Calculated properties

compound & space group & theory & net moment [μB per atom] \\
\hline
zirconium palladium germanide ZrPdGe & #62 & r²SCAN & 0.00 \\
K2NaInP2 & Ibam & r2SCAN+rVV10 & 0.00 \\
potassium manganese oxide K$_{2}$MnO$_{4}$ & #12 & r2SCAN+U+rVV10 & 0.00 \\
KLaMgMoO$_{6}$ & #216 & r²SCAN & 0.00 \\